Formula	System	Theory	Remark	Average length of the bonds undergoing the stretching vibration [angstrom]
SiO$_{2}$(101) (α-cristobalite, 4.9 single silanols/nm²)	band of the antisymmetric Hf-Cl stretch of Cl bonded to Hf (one mode per cell) at the reacting site after the step Y-O-H* + HfCl4 → Y-O-HfCl3* + HCl (earlier: YCp3 binds at O-H and loses Cp as CpH, then H2O replaces the grafted group's Cp with OH, releasing CpH (twice)), 1.6 nm² per periodic cell	PBEsol	another conformer than in r2SCAN+rVV10; one OH had gained or lost an atom beforehand, which the equation doesn't show; the product may have lower forms	2.361